Calculated properties

When MgAl3 (Cmmm, #65) (-3% (001) biaxial strain) is calculated with MACE-MPA-0 (machine-learned potential), the frequency of the lowest Γ-point optical mode (negative values denote imaginary frequencies) is 104.1 cm-1.